LiNaSe(110) surface (F-43m), 9.2 Å film; SevenNet-l3i5 (machine-learned potential) (remark: doubtful: the cells may differ in a second way, such as a distortion that only some of them made, so their differences needn't come from the stated change); E_surf: 0.3 J/m²
ordered Zr0.5Ti0.5O2 (Pnc2); GGA-PBE; orientationally averaged electronic relative permittivity ε_r,∞: 5.948; direction-averaged n(0): 2.439; vs observed: Zr0.5Ti0.5O2 (Pbcn): refractive index = 2.2 (film, at 500 nm)
ordered Mg0.5Zn0.5Se (P6_3mc), Sb(Mg), 12.5% Sb; GGA-PBEsol (remark: doubtful: the moment doesn't fit the electron count, so bands are partly filled on this k-mesh); total spin moment per cell: 0.890 μB; maximum site-projected spin moment: 0.189 μB
PbSi3Ge2Sn2 (Fmm2); PET-OMAD-S (machine-learned potential); formation energy: 0.2 eV per atom
InGa3Te2S2 (P3m1), neutral Te vacancy (site 2 of 2), 32-atom cell; PBE+D3(BJ); mean outward displacement of first-shell atoms from the defect site: -0.299 Å; maximum host-atom displacement: 0.329 Å
HfZrO3Te, sheet; WC (remark: doubtful); electron affinity: 4.1 eV
Pt4CuLa (Cmmm); PET-OMat-S (machine-learned potential); atomic volume: 18 A^3/atom
wurtzite InN (P63mc), (10-10) surface, 12.3 Å film; HSEsol; theoretical E_g (direct): 0.871 eV; vs observed: bulk InN (wurtzite, P63mc): band gap = 0.69 eV (298 K)
Mg3ZnO4 (R-3m), (11-20) surface, 6.0 Å film; PBE+D3(BJ); electron affinity: 3.0 eV
PbMg(110) surface (P4/mmm), 15.7 Å film; DFT-LDA; DOS within ~0.2 eV of E_F: 0.443 states/eV per atom
SnBaO2(010) surface (P2_1/c), 10.9 Å film; GGA-PBE; E_surf: 0.3 J/m²
ScZnInO4 (R3m); GGA-PBE; lowest ω_opt(Γ) (< 0 if imaginary): 78.89 cm^-1